Hf3Mn (Immm)
functional: r²SCAN
magnetic moment per atom: 0.00 Bohr magnetons per atom

La3IrIn (P2_1/m)
functional: r²SCAN
ε_2 at 3 eV excluding the intraband (Drude) term: 12
ε_2 at 5 eV excluding the intraband (Drude) term: 6.9

Cs2NaEuF6 (Fm-3m)
functional: r²SCAN
formation energy: -3.39 eV/atom

PtAgAu (P3m1)
functional: r²SCAN
400–700 nm absorption cross section per volume of a sphere in water in the small-particle limit: 22 μm²/μm³
700–1350 nm absorption cross section per volume of a sphere in water in the small-particle limit: 4.0 μm²/μm³

ReO2F3 (P21/c)
functional: r²SCAN+rVV10
V_zz(Re): 15.4 ×10²¹ V/m²
η of the EFG at Re: 0.34
modulus of the rhenium nuclear quadrupole coupling e²Qq/h: 724 MHz
highest Re NQR frequency: 213 MHz

La4PNS2 (P2/m)
functional: r²SCAN
bare plasma frequency ω_pl: 3.41 eV
RMS Fermi velocity: 5.62 ×10⁵ m/s
ρλ: 25.1 ×10⁻¹⁶ Ω m²
lowest Drude plasma frequency: 3.28 eV
maximum Drude plasma frequency: 3.64 eV
electrical resistivity times electron mean free path (ρ·λ) for transport along the best axis: 21.9 ×10⁻¹⁶ Ω m²

C5H5N5O5 (C2/c)
functional: HSE
theoretical smallest direct band-gap energy E_g,dir: 2.33 eV
theoretical band gap with SOC: 2.26 eV

SrCaPd2Sn4 (Amm2)
functional: r²SCAN
elastic stiffness C44: 20.2 GPa
elastic stiffness C55: 15.0 GPa
elastic stiffness C66: 51.5 GPa

Ca5SnSe6 (C2/m)
functional: r²SCAN+rVV10
shear modulus G: 34.3 GPa
Young's modulus: 84.9 GPa
ν: 0.24
calculated density: 4.20 g/cm^3
inverse volume compressibility: 54.0 GPa
universal anisotropy index A^U: 0.68

SrSn2F6 (C2/c)
functional: r²SCAN
VB1–VB2 splitting: 0.28 eV

SrZn2Al2 (I4/mmm)
functional: r²SCAN
closest Zn–Al contact distance: 2.60 angstrom
closest Sr–Al contact distance: 3.39 angstrom

Ta4Pt5Sn5 (I-4)
functional: r²SCAN
closest Ta–Pt contact distance: 2.60 angstrom
closest Pt–Sn contact distance: 2.67 angstrom

LaY2Ge4 (Immm)
functional: r²SCAN
shear modulus G: 35.1 GPa
Young's modulus: 91.2 GPa
ν: 0.30
calculated density: 6.22 g/cm^3
inverse volume compressibility: 75.6 GPa
universal anisotropy index A^U: 4.5

CaCoIrB2 (I-4m2)
functional: r²SCAN
formation energy: -0.50 eV/atom

ZnGa4As4S (R3m)
functional: r²SCAN
band center ε_4s − E_VBM of occupied As states: -11.04 eV
As 4p electron count per atom (filled states): 3.7
band center ε_4p − E_VBM of occupied As states: -3.05 eV
S 3p electron count per atom (filled states): 5.0
band center ε_3p − E_VBM of occupied S states: -3.96 eV

CrSb2 (Pnnm)
functional: r²SCAN
total DOS at the Fermi energy calculated with SOC: 0.24 per eV per atom

NaTlPb2Cl6 (R3)
functional: r²SCAN+rVV10 shifted to the HSE06 gap
direct-transition absorption onset at α = 1 × 10⁴ cm⁻¹: 4.32 eV
theoretical absorption onset relative to the band gap: 0.15 eV
direct-transition absorption onset at α = 10 × 10⁴ cm⁻¹: 4.48 eV
direct-transition absorption coefficient α(589 nm): 0.00 per μm
photovoltaic efficiency limit of a 0.5 μm film from direct optical transitions: 0.0 %

CaS3O10 (P2_1/c)
functional: r²SCAN
VB1–VB2 splitting: 0.00 eV

Sc3AsN (Cmcm)
functional: r²SCAN
ρλ along the worst axis: 31.1 ×10⁻¹⁶ Ω m²

HfCuZn2 (Cmcm)
functional: r²SCAN
400–700 nm absorption cross section per volume of a sphere in water in the small-particle limit: 18 μm²/μm³
700–1350 nm absorption cross section per volume of a sphere in water in the small-particle limit: 5.8 μm²/μm³

CoSi(BO3)2 (R-3)
functional: r²SCAN+U
formation energy: -2.48 eV/atom

Ca2La3Ir2 (C2/m)
functional: r²SCAN
reflectivity (450 nm): 45 %
reflectivity (550 nm): 47 %
reflectivity (633 nm): 52 %
reflectivity (650 nm): 55 %

cubic perovskite CaPdH3
functional: r²SCAN
bare plasma frequency ω_pl: 5.74 eV
RMS Fermi velocity: 10.1 ×10⁵ m/s
ρλ: 15.1 ×10⁻¹⁶ Ω m²

Ag3Bi3SnSe8 (R-3m)
functional: r²SCAN+rVV10
4d-projected local density of states at the Fermi level per eV per silver atom: 0.009
6s-projected local density of states at the Fermi level per eV per bismuth atom: 0.004
6p-projected local density of states at the Fermi level per eV per bismuth atom: 0.001
5s-projected local density of states at the Fermi level per eV per tin atom: 0.023
5p-projected local density of states at the Fermi level per eV per tin atom: 0.001
4p-projected local density of states at the Fermi level per eV per selenium atom: 0.019